Simulation summary

[HSE06+D3(BJ)] AsBiF2N2, sheet: E_vac − E_VBM = 6.69 eV
[PBEsol] BaNbO6PbZr (space group Pmm2, orthorhombic): density of states within about 0.2 eV of the Fermi energy = 0.288 states/eV per atom